Sr6PtBi2 in P-62m | rMS-RPBEl | electronic DOS in a window of about ±0.4 eV centered on the Fermi energy: 0.602 states/eV per atom